According to optB88-vdW//rev-vdW-DF2, the decomposition of surface-bound RuOF4 to surface-bound RuF4 and O on Ru(0001) already carrying 9.8 O adatoms per nm² (lateral cell area: 1.02 nm²) (remark: the same calculation in rev-vdW-DF2 missed its lab check on clean surfaces' barriers) has an energy of the activated complex relative to the reactant in the gas phase of -1.49 eV and an E_TS(covered) − E_TS(clean), both relative to the gas phase of 3.15 eV. According to rev-vdW-DF2, the decomposition of BH3* to BH2* + H* over Mo(110) in the presence of coadsorbed cyclopentadienyl (Cp) at 2.3 nm⁻² (lateral cell area: 1.75 nm²) (remark: this method missed its lab check on clean surfaces' barriers; the barrier may be too high, as the path starts above the reactants' lowest state; any barrier to entering the layer is left out) has an energy of the activated complex relative to the reactant in the gas phase of -2.63 eV. At the optB88-vdW//rev-vdW-DF2 level, the reaction (CH3)2NNH2* → N(CH3)2* + NH2* on Rh(111) precovered with 1.9 acac per nm² (1.57 nm² cell, acac: acetylacetonate) (remark: the same calculation in rev-vdW-DF2 missed its lab check on clean surfaces' barriers; any barrier to entering the layer is left out) shows an energy of the activated complex relative to the reactant in the gas phase of -1.31 eV. According to RPBE//rev-vdW-DF2, the reaction Ir(acac)(CO)2* → Ir(CO)2* + acac* on Ir(111) precovered with 15.5 Zn per nm² (1.61 nm² cell, acac: acetylacetonate) (remark: DFT didn't follow the whole path) has an energy of the activated complex relative to the reactant in the gas phase of 2.05 eV.